tetragonal LaFe$_2$Al$_2$B (P4/mmm) / GGA-PBE / formation energy: -0.39 eV per atom
tetragonal ZrOF (P4/mmm) / r²SCAN / formation energy: -3.43 eV per atom
tetragonal KCO$_2$F (P$\bar{4}$2$_1$m) / r²SCAN / formation energy: -1.95 eV per atom
tetragonal Ba$_3$SiO$_5$ (I4/mcm) / GGA-PBE / formation energy: -2.88 eV per atom
monoclinic KPrP$_4$O$_{12}$ (P2$_1$) / r²SCAN / formation energy: -2.65 eV per atom
trigonal TiFeCo$_2$Al$_2$ (P$\bar{3}$m1) / GGA-PBE / formation energy: -0.56 eV per atom
orthorhombic Hf$_2$VO$_6$ (Fdd2) / GGA-PBE / formation energy: -3.01 eV per atom
scheelite-type RbReO$_4$ / r2SCAN+rVV10 / formation energy: -2.06 eV per atom [expt.: formation enthalpy -1102.9 kJ/mol, or -1.9051 eV/atom (298 K)]
Cs2TaNbO6 (No. 12) / r²SCAN / formation energy: -2.78 eV per atom
CuPN2 (P42/mmc) / GGA-PBE / formation energy: 0.00 eV per atom
RbBH4 (Fm-3m) / r2SCAN+rVV10 / formation energy: -0.38 eV per atom [expt.: RbBH4 (face-centred cubic, Fm-3m): formation enthalpy -59 kcal/mol (298 K)]
NaLaCo2O6 (P21) / r²SCAN / formation energy: -1.83 eV per atom